Calculated properties

Task: estimate the r2SCAN result for the (10-18) surface of Sc3Cu2Ga (space group P-3m1).
Answer: work function 3.5 eV

Q: What does r2SCAN give for ThTaC2 (space group Pnma)?
A: The bulk modulus is 212 GPa.

Q: What does r2SCAN give for NiPuC2 (space group Amm2, No. 38)?
A: The formation energy is -0.2 eV per atom.

Task: estimate the Eliashberg theory (on r²SCAN's linear response, with PBEsol's spin-orbit correction) result for WSi (space group P4/nmm, No. 129).
Answer: Sommerfeld coefficient γ in r2SCAN, with any correction for spin-orbit coupling 0.88 mJ/(mol K²), superconducting temperature by anisotropic Eliashberg theory in r2SCAN, with any correction for spin-orbit coupling 0.0 K, electron-phonon coupling λ 0.15, superconducting temperature by isotropic Eliashberg theory 0.0 K, product of λ and the phonons' mean square energy in r2SCAN, with any correction for spin-orbit coupling 117 meV² and logarithmic mean energy of the phonons that couple in r2SCAN, with any correction for spin-orbit coupling 22.8 meV

Q: What does HSE06 give for InHg2AgTe4 (space group I-42m, No. 121)?
A: The computed band gap is 0.5 eV.

Q: What does Eliashberg theory (on r²SCAN's linear response, with PBEsol's spin-orbit correction) give for Ta8Ru (space group I4/mmm)?
A: The coherence length without defects is 106.2 nm, the product of λ and the phonons' mean square energy in r2SCAN, with any correction for spin-orbit coupling is 161 meV² and the logarithmic mean energy of the phonons that couple in r2SCAN, with any correction for spin-orbit coupling is 13.4 meV.

Task: estimate the r²SCAN+rVV10 result for Ba3NbAs3O (space group Pnma).
Answer: volume 32 Å³ per atom

Task: estimate the r2SCAN result for CuTi3O (space group Cmcm, No. 63).
Answer: bulk modulus 172 GPa

Task: estimate the HSE06+D3 result for Sr2Sn (space group Pnma).
Answer: computed least direct gap 0.27 eV, computed band gap with spin-orbit coupling 0.25 eV, density 4.59 g/cm³ and energy above competing phases -71 meV/atom
In experiments on it, the density is 4.29 g/cm³ (NiSiTi type, X-ray diffraction).

Q: What does HSE06 with independent particles, at long wavelengths give for elpasolite ScNaK2F6?
A: The long-wave birefringence by independent particles on HSE06's bands is 0.000 and the long-wave refractive index by independent particles on HSE06's bands is 1.41.

Q: What does r2SCAN give for LiSmSn (space group P63mc)?
A: The formation energy is -0.8 eV per atom.

Task: estimate the r²SCAN+rVV10 result for YO (space group R-3m).
Answer: formation energy -3.2 eV per atom

Task: estimate the Meep, on r²SCAN with the gap of HSE06 result for MgCaLiSiN3 (space group C2/m, No. 12).
Answer: wire-grid extinction ratio at 193 nm 31.1 dB and wire-grid transmittance at 193 nm 19 %

Task: estimate the r2SCAN result for the (111) AlYCaSiO6 surface (space group Pc, No. 7) (remark: may be polar).
Answer: surface energy 1.7 J/m²

Q: What does r²SCAN+DMFT at 600 K with no U on the anions, paramagnetic, at long wavelengths give for Mn2CdCl6 (space group P-31m, No. 162)?
A: The long-wave refractive index by DMFT is 1.825.

Q: What does r2SCAN give for AgNiY4 (space group F-43m, No. 216)?
A: The bulk modulus is 59 GPa.

Q: What does r²SCAN+rVV10 give for InRb2Ge4As7 (space group Cm, No. 8)?
A: The net magnetic moment is 0.0 μB per atom.

Q: What does r2SCAN give for Be2Si2AsP3 (space group C2, No. 5)?
A: The formation energy is -0.4 eV per atom.

Task: estimate the r²SCAN+rVV10 result for MnZn3Se4 (space group P-43m, No. 215).
Answer: largest atomic moment 4.26 μB, magnetisation 0.00 T and lead of parallel spins over the best other order -11 meV per magnetic atom

Task: estimate the r2SCAN result for the (001) Au3Mg5Ba surface (space group Cmcm, No. 63).
Answer: surface energy 0.8 J/m²

Q: What does r2SCAN give for Hf2CAs (space group P6_3/mmc, No. 194)?
A: The density is 11.66 g/cm³, the energy above competing phases is 20 meV/atom, the cohesive energy is 6.95 eV/atom and the states at Fermi level is 0.45 per eV per atom.

Task: estimate the r2SCAN result for the (001) CuBaTe2 surface (space group P4/nmm, No. 129).
Answer: surface energy 0.2 J/m²

Q: What does r2SCAN give for Cu2AgAsTe4 (space group I-42m, No. 121)?
A: The formation energy is -0.1 eV per atom.

Q: What does Boltzmann equation in PET-MAD, on a structure that the potential relaxed and DFT didn't give for GaGeO3 (space group P-31m, No. 162) (temperature: 300)?
A: The mean lattice thermal conductivity at 300 K by the Boltzmann equation in a learned potential is 22.39 W/(m K), the lattice thermal conductivity in its best direction at 300 K by the Boltzmann equation in a learned potential is 25.92 W/(m K), the lattice thermal conductivity in its worst direction at 300 K by the Boltzmann equation in a learned potential is 15.34 W/(m K), the ratio of the best direction's lattice thermal conductivity to the worst's at 300 K by the Boltzmann equation in a learned potential is 1.69, the mean lattice thermal conductivity with one isotope of each element at 300 K by the Boltzmann equation in a learned potential is 22.83 W/(m K) and the mean width of the phonons, as a share of their frequency, at 300 K by the Boltzmann equation in a learned potential is 1.36 %.

Task: estimate the HSE06 result for RbTl3Te2O6 (space group P321, No. 150).
Answer: formation energy -1.0 eV per atom

Task: estimate the r2SCAN result for CsKCl2O8 (space group R-3m, No. 166).
Answer: net magnetic moment 0.0 μB per atom

Q: What does r²SCAN with the coupling to phonons give for shandite-type In2Rh3S2?
A: The Sommerfeld coefficient γ in r2SCAN, with any correction for spin-orbit coupling is 10.89 mJ/(mol K²).

Task: estimate the r2SCAN result for Ca3LaSi8 (space group P-4m2).
Answer: least Grüneisen parameter of a zone-centre line above 50 cm⁻¹ -0.12, highest zone-centre line's Grüneisen parameter 1.45, highest zone-centre line's slope with pressure 10.02 cm⁻¹ per GPa, highest vibration at Γ, without the longitudinal shift 467 cm⁻¹, highest Raman-active line's slope with pressure 10.02 cm⁻¹ per GPa and bulk modulus under hydrostatic pressure 68 GPa

Task: estimate the r2SCAN result for M6C-type Fe3W3C.
Answer: bulk modulus 254 GPa

Q: What does r2SCAN give for the (10-11) TiBaSi3O9 surface (space group P-6c2, No. 188) (remark: perhaps lowered by a distortion)?
A: The surface energy is 1.3 J/m².

Q: What does r²SCAN, from the Fermi surface give for TaMo2B2 (space group P4/mbm)?
A: The mean plasma frequency is 5.04 eV.

Q: What does ensemble Monte Carlo (on r²SCAN's valleys corrected by HSE06) give for CdAg2SiTeSe3 (space group Cm, No. 8)?
A: The mean velocity of electrons over their first 50 nm at 100 kV/cm is 3.65 10⁷ cm/s and the drift velocity of electrons at 100 kV/cm is 0.80 10⁷ cm/s.